Calculated properties

intermetallic YGa2 [P6/mmm], dilute limit of Mn doping
functional: DFT (r2SCAN)
Y-site substitutional solution enthalpy of Mn: 0.97 eV
E_sol(Mn_Y) at the solubility limit: 1.52 eV
volume change per Mn atom substituting for Y: -5.0 Å³
solute–vacancy binding energy of Mn substituting for Y: 0.26 eV